Q: What does r²SCAN give for TaTi4VC3 (P3m1)?
A: The net moment is 0.13 μB per atom.

Task: estimate the rev-vdW-DF2 result for the Cd-Mn-Sn compound CdMnSn (No. 129) (remark: not the ground state).
Answer: net moment 0.00 μB per atom

Q: What does HSE give for LaNiO2 (P4/mmm) (-1% biaxial strain in the (100) plane)?
A: The net moment is 0.24 μB per atom.

Q: What does GGA-PBEsol give for TiMnPt2 (I4/mmm)?
A: The net moment is 0.81 μB per atom.

Q: What does rMS-RPBEl give for the Ti-Co-Cu compound Ti3Co2Cu (No. 123)?
A: The net moment is 0.18 μB per atom.

Q: What does vdW-DF-cx give for the Ca-Zr-Co compound CaZrCo2 (No. 123) (in the unit cell of CaZrIr2)?
A: The net moment is 0.14 μB per atom.

Task: estimate the HSE result for manganese antimonide (MnSb2) (No. 140).
Answer: net moment 1.27 μB per atom

Task: estimate the GGA-PBEsol result for rhombohedral LaNiO3.
Answer: net moment 0.05 μB per atom

Q: What does GGA-PBEsol give for the Co-Ag compound CoAg5 (No. 65) (remark: not the ground state)?
A: The net moment is 0.26 μB per atom.

Q: What does r²SCAN give for strontium cobalt germanide (Sr2Co3Ge) (No. 166) (remark: doubtful: it relaxed to a cell whose proportions differ from the given one's by over 8%)?
A: The net moment is 0.75 μB per atom.

Q: What does LDA+SOC give for the Mg-Ti-Au compound MgTi2Au3 (No. 123)?
A: The net moment is 0.00 μB per atom.

Q: What does LC-ωPBE give for K2GaCoO4 (Pm) (on the lattice of K2AuCoO4)?
A: The net moment is 0.00 μB per atom.

Task: estimate the GGA-PBEsol result for the V-Cr-W-Pt compound V2CrW3Pt6 (No. 12) (remark: not the ground state).
Answer: net moment 0.09 μB per atom

Q: What does HSE give for iron niobium oxide (FeNbO4) (No. 22)?
A: The net moment is 0.00 μB per atom.

Q: What does SOGGA give for cadmium manganese phosphide (CdMnP) (No. 129)?
A: The net moment is 0.13 μB per atom.

Task: estimate the MS0 result for the Ta-V-Mn-Ga compound TaVMn4Ga2 (No. 139) (remark: doubtful).
Answer: net moment 0.49 μB per atom